formula, symmetry, system, functional, remark, result
HfRhAl, Pnma, "tin-for-aluminum substitution (Sn_Al), 1 out of 8", r²SCAN, -, a 6.368 Å; lattice parameter b 4.296 Å; c-axis length 7.507 Å; mean dopant-site bond length (CN = 4) 2.653 Å; lattice volume change on a per-atom basis 1.639 %
Zr3PdHg4, I4/mmm, -, MACE-MPA-0 (machine-learned potential), -, average volume per atom 21 Å³ per atom
Sc2BiS, R-3m, "chlorine-for-sulfur substitution (Cl_S), 1 out of 7", r2SCAN+rVV10, -, ΔE_sub 1.4 eV
CsNaCd2Sb2, P-3m1, "bismuth-for-antimony substitution (Bi_Sb), 1 out of 8", HSEsol, -, electronic density of states near the Fermi level (within about 0.4 eV) 0.041 states/eV per atom
wolframite-type ScTaO4, -, "platinum-for-scandium substitution (Pt_Sc), 1 out of 4", HSE, -, calculated largest energy gap near the Fermi level 1.413 eV; calculated E_LUMO − E_HOMO 1.413 eV; net magnetic moment of the simulation cell (spin only) 1 Bohr magnetons; maximum local spin moment 0.591 Bohr magnetons
YSc5N6, P4/mmm, "neutral yttrium-on-scandium antisite (Y_Sc) (site 3 of 3), 48-atom supercell, elemental reference states", LDA, doubtful: it includes the strain energy of another functional's geometry, E_f 0.6 eV
FeVO4-IV, -, "(001) face, 9.5 Å thin film", GGA-PBEsol, not the ground state, IP 6.1 eV
FeNiB, Pnma, -, OFR2, -, electronic density of states near the Fermi level (within about 0.4 eV) 0.545 states/eV per atom; DOS spin polarization near EF -43.16 %; maximum local spin moment 2.394 Bohr magnetons
Mn5B2Ge, Fmmm, "neutral boron-on-germanium antisite (B_Ge), supercell of 32 atoms", vdW-DF-cx, -, electronic density of states near the Fermi level (within about 0.4 eV) 0.858 states/eV per atom; DOS spin polarization near EF 23.46 %; net magnetic moment of the simulation cell (spin only) 30 Bohr magnetons; maximum local spin moment 1.704 Bohr magnetons
YCo2BGe, I4mm, "(100) face, 3.7 Å thin film", HSE12, doubtful: it includes the strain energy of another functional's geometry, surface formation energy 2.3 J/m²
YPd2Si2, I4/mmm, -, r2SCAN+SOC, -, average volume per atom 17 Å³ per atom
Na2NiO2, Cmc21, "neutral Ni vacancy, 30-atom cell", r²SCAN, -, average outward displacement of the defect's nearest neighbors 0.227 Å; maximum host-atom displacement 0.433 Å
K2Cd2STe2, C2/m, "neutral oxygen interstitial (O_i), supercell of 28 atoms", HSE, -, maximum host-atom displacement 1.434 Å
HoCd2, P6/mmm, -, r2SCAN+SOC, -, electronic density of states near the Fermi level (within about 0.2 eV) 1.192 states/eV per atom; maximum local spin moment 3.702 Bohr magnetons; maximum absolute site-resolved orbital moment m_orb 1.222 Bohr magnetons
D03 Mg3Tb, -, -, PBEsol+SOC, -, maximum local spin moment 5.602 Bohr magnetons; maximum absolute site-resolved orbital moment m_orb 1.955 Bohr magnetons
TaW3Se8, Imm2, -, r²SCAN, -, electronic density of states near the Fermi level (within about 0.4 eV) 0.267 states/eV per atom
Zr4GeC2S, P-6m2, -, PET-OMAD-S (machine-learned potential), -, average volume per atom 16 Å³ per atom
CoNi2Sn4, C2/m, "(110) surface, 3.8 Å film", r²SCAN, -, electronic density of states near the Fermi level (within about 0.2 eV) 0.519 states/eV per atom; DOS spin polarization near EF -20.42 %; maximum local spin moment 1.953 Bohr magnetons
Ga7As3Sb4, Cm, "silicon-for-gallium substitution (Si_Ga) (site 5 of 7), 1 out of 21", GGA-PBEsol, doubtful: it includes the strain energy of another functional's geometry, ΔE_sub 1.0 eV
FePt2Ga, I4/mmm, "(100) face, 5.8 Å thin film", SCAN+rVV10, -, magnetic moment 0.8 μ_B/atom
CaMg4Rh, Pmma, "neutral Ca vacancy, 48-atom cell, from the pure elements", r²SCAN, -, E_f 2.2 eV
AgZn2AlSe4, I-42m, "(100) surface, 8.6 Å film", HISS, -, calculated VBM–CBM gap 2.4 eV
Pt5Zn2Al, Pbam, "(100) surface, 13.5 Å film", r²SCAN, -, electronic density of states near the Fermi level (within about 0.2 eV) 0.444 states/eV per atom
Sc3O, R-3c, -, r²SCAN, -, a 5.640 Å; c-axis length 15.49 Å